DFT results

[DFT-r2SCAN] Y2Pd2Zn3 (No. 12): avg. Bader charge (Y) = 1.65 e, avg. Bader charge (Pd) = -1.31 e, avg. Bader charge (Zn) = -0.23 e